[r²SCAN] lithium indium gallium sulfide (Li₂InGaS₄) (space group P2₁): enthalpy of formation = -1.16 eV per atom
[r²SCAN] L12 Ir₃Ti (space group Pm3̄m): ρ = 18.16 g cm⁻³, cohesive energy = 7.30 eV per atom, DOS(EF) = 0.67 per eV per atom
[r²SCAN] HfO2: monoclinic HfO2 with 1 Cu, 1 F and 1 H added, and 1 O removed, in charge state +1, structure 2f0e45: energy relative to the starting structure = -2.29 eV
[r2SCAN+rVV10] lithium gallium tin oxide (LiGaSnO₄) (space group P4₁22): maximum eigenvalue of the hole effective-mass tensor = 6.67 m0, splitting between the top two valence bands at the VBM = 0.00 eV, smallest vertical gap to the next band up among states near the conduction band edge = 2.20 eV, smallest energy separation to the next band among states near the valence band maximum = 0.00 eV, energy separation between the CBM and the opposite-spin conduction band edge = 0.00 eV, abs(Ev↑ − Ev↓) = 0.00 eV